First-principles data

* orthorhombic Y<sub>7</sub>Te<sub>8</sub>I<sub>5</sub> in No. 44: r2SCAN+rVV10 theoretical density 4.40 g/cc, cohesive energy E<sub>c</sub> 4.49 eV per atom